crystal	case	method	remark	result
amorphous InGaZnO4 of low density (5.53 g/cm³)	Zn atom (bonded to 4 O; 3.34 Å from the defect) at an O vacancy holding one H (charge -1; as H on metal; the missing O was bonded to 3 In and 1 Ga; nearest metals Ga at 2.0 Å, In at 2.2 Å, In at 2.3 Å, In at 2.7 Å and In at 3.0 Å)	r2SCAN meta-GGA	not checked against measurements; a learned potential made the glass; metals trap two of the electrons, and in HSE06 such forms are almost never as stable as charge +1; without the cell's charged background, about 0.2 eV higher per unit of positive charge; with the core hole its sign may differ	initial-state Zn 1s core-level shift (CLS) from the mean Zn binding energy in the defect-free film -0.10 eV; Zn 1s binding energy shift without final-state effects, relative to the same atom in the absence of the defect -0.02 eV
amorphous SiO2 with a surface OH density of 4.1 nm⁻²	etch step (*O)SiF3 + CH2F2(g) → *OCH2F + SiF4(g) (CH2F2 breaking the last Si-O back bond; once the site has reacted with 2 HF), at the Si that starts bonded to F at 1.56, F at 1.57, F at 1.57 and O at 1.60 Å, whose 1.60 Å bond breaks, 1.45 nm² cell	HSE06-D3(BJ)//r2SCAN+rVV10 with a ωB97M-V cluster correction	r2SCAN+rVV10 missed its lab check on barriers; one patch of a glass that a learned potential made; one site of one small amorphous model; the surface is metastable, as it has a lower form	activation energy from the adsorbed state 2.12 eV; E(TS) − E(separated reactants) 1.82 eV; reverse barrier from the adsorbed products 2.03 eV; overall activation energy (maximum energy rise from any state to any later state, desorption included) 2.12 eV